We ran r2SCAN+rVV10 on Tm(OH)2Br in P21/m, no. 11 and found that its formation energy from the elements is -2.3 eV atom⁻¹.
When Cu4AuSi in Imma, no. 74 is calculated with r2SCAN, the formation energy from the elements is 0.0 eV atom⁻¹.
When Rb2Sc2TiS6 in C2/m, no. 12 is calculated with r2SCAN+rVV10, the formation energy from the elements is -1.9 eV atom⁻¹.
When SrMgGe2 in Pnma, no. 62 is calculated with r2SCAN, the formation energy from the elements is -0.5 eV atom⁻¹.
When FePd6Al in Cmmm, no. 65 is calculated with r2SCAN, the formation energy from the elements is -0.4 eV atom⁻¹.
We ran r2SCAN on Sr6Al7O16F in I-42d, no. 122 and found that its formation energy from the elements is -3.3 eV atom⁻¹.
When Fr2Na3I5 in C2/m, no. 12 is calculated with r2SCAN+rVV10, the formation energy from the elements is -1.5 eV atom⁻¹.
When Nb3W13 in Amm2 is calculated with r2SCAN, the formation energy from the elements is 0.0 eV atom⁻¹.
When Na3HoTm2S6 in C2/m, no. 12 is calculated with r2SCAN, the formation energy from the elements is -2.2 eV atom⁻¹.
When Nd2Fe12P7 in P-6, no. 174 is calculated with r2SCAN, the formation energy from the elements is -0.5 eV atom⁻¹.
We ran r2SCAN on RhCu8Zn6 in R-3, no. 148 and found that its formation energy from the elements is -0.1 eV atom⁻¹.
When RbPb(CO3)2 in C2/c is calculated with r2SCAN, the formation energy from the elements is -1.5 eV atom⁻¹.
When Ba2Ag in C2/m, no. 12 is calculated with r2SCAN, the formation energy from the elements is -0.2 eV atom⁻¹.
We ran r2SCAN on Rb4SrCd3F12 in Im-3m, no. 229 and found that its formation energy from the elements is -2.9 eV atom⁻¹.
When Ce2CoSi3 in P6/mmm is calculated with r2SCAN, the formation energy from the elements is -0.7 eV atom⁻¹.
We ran r2SCAN on Zr2TiGe2 in P4/mbm, no. 127 and found that its formation energy from the elements is -0.9 eV atom⁻¹.
When Ti2NiP in P21/m, no. 11 is calculated with r2SCAN, the formation energy from the elements is -0.9 eV atom⁻¹.
When KTlTiF6 in P312, no. 149 is calculated with r2SCAN, the formation energy from the elements is -3.2 eV atom⁻¹.
When Rb2NaCaCl5 in Cmcm, no. 63 is calculated with r2SCAN+rVV10, the formation energy from the elements is -2.4 eV atom⁻¹.
When amarantite Fe2O(SO4)2·7H2O is calculated with r2SCAN+U+rVV10, the formation energy from the elements is -1.3 eV atom⁻¹.
When ordered NiSe0.75S0.25 in Pmn21, no. 31 is calculated with r2SCAN, the formation energy from the elements is -0.3 eV atom⁻¹.
We ran r2SCAN on Sc4PdSnO in Cmcm, no. 63 and found that its formation energy from the elements is -1.4 eV atom⁻¹.
We ran r2SCAN+rVV10 on SrMg2Bi2 in I4/mmm, no. 139 and found that its formation energy from the elements is -0.7 eV atom⁻¹.
When LaMg2GeN in Cmcm, no. 63 is calculated with r2SCAN, the formation energy from the elements is -0.8 eV atom⁻¹.
We ran r2SCAN+rVV10 on C8H8CdN6S2 in P21/c, no. 14 and found that its formation energy from the elements is 0.0 eV atom⁻¹.
We ran r2SCAN on AgC3O5N5 in P21/c and found that its formation energy from the elements is 0.2 eV atom⁻¹.
When Ti2CdC in P63/mmc is calculated with r2SCAN, the formation energy from the elements is -0.6 eV atom⁻¹.
We ran r2SCAN+rVV10 on Cs2Rb3Br3F2 in I4/mmm and found that its formation energy from the elements is -2.3 eV atom⁻¹.
We ran r2SCAN on Pr2(C2O4)(HPO3)2·4H2O in P-1, no. 2 and found that its formation energy from the elements is -1.8 eV atom⁻¹.
We ran r2SCAN+U on orthorhombic LuFeO3 and found that its formation energy from the elements is -2.8 eV atom⁻¹.
When SrY2PdO5 in P4/mbm, no. 127 is calculated with r2SCAN, the formation energy from the elements is -2.9 eV atom⁻¹.
When Ba3Pd4P4 in C2/m, no. 12 is calculated with r2SCAN, the formation energy from the elements is -1.0 eV atom⁻¹.